Calculated properties

a free-standing (111) film of 8 cation layers cut from polar orthorhombic (Pca21) Hf0.5Zr0.5O2 (polar axis c, Hf and Zr in alternate planes, in-plane lattice relaxed, with areas as cut, bare) was studied in r²SCAN+rVV10 (remark: not checked against measurements), where its mean bond length of O bound to 2 cations (at the polarization's negative face) equals 1.99 Å, its mean Bader charge of O bound to 2 cations (at the polarization's negative face) equals -1.25 e, its mean bond length of O bound to 3 cations (at the polarization's negative face) equals 2.14 Å, its mean Bader charge of O bound to 3 cations (at the polarization's negative face) equals -1.33 e, its mean bond length of O bound to 4 cations (at the polarization's negative face) equals 2.19 Å and its mean Bader charge of O bound to 4 cations (at the polarization's negative face) equals -1.34 e.
an M-phase (P21/c) ZrO2 (100) film with 6 layers of metal ions and vacuum on both sides (surface cell: 2 × 1, adsorbates: none) was studied in r²SCAN+rVV10 (remark: not checked against measurements), where its mean bond length of O bound to 2 cations (at the surface) equals 1.98 Å, its mean Bader charge of O bound to 2 cations (at the surface) equals -1.21 e, its mean bond length of O bound to 4 cations (at the surface) equals 2.25 Å and its mean Bader charge of O bound to 4 cations (at the surface) equals -1.39 e.
an M-phase (P21/c) HfO2 (001) film with 8 layers of metal ions and vacuum on both sides (after adsorption of 2 H2O per 26 Å² on each of the two surfaces) was studied in r²SCAN+rVV10 (remark: not checked against measurements), where its mean bond length of O bound to 2 cations (at the surface) equals 2.04 Å, its mean Bader charge of O bound to 2 cations (at the surface) equals -1.28 e, its mean bond length of O bound to 3 cations (at the surface) equals 2.09 Å, its mean Bader charge of O bound to 3 cations (at the surface) equals -1.30 e, its mean bond length of O bound to 4 cations (at the surface) equals 2.20 Å and its mean Bader charge of O bound to 4 cations (at the surface) equals -1.34 e.